- (110) surface of molybdenum, initially bare, with 4.8 chlorine atoms added per square nanometer, recoil ejection of MoCl from the surface, MoCl incl. shared ligands, outward surface-normal kick, 10 Mo-Mo, 1 Mo-Cl, 2 Cl-Mo surface bonds, Mo 1.82 Å below the top atom, 0.84 nm² cell, 0 K: r2SCAN average Mo-Mo bond length to the surface before the kick 2.92 Å, molybdenum–chlorine bond length to the surface before the kick 2.63 Å, mean length of its Cl–Mo bonds with the surface prior to the kick 2.52 Å, Mo-Cl interatomic distance within the group, before the kick 2.64 Å, total Bader charge of the group before recoil -0.35 e, Bader effective charge of the struck molybdenum atom before momentum transfer 0.25 e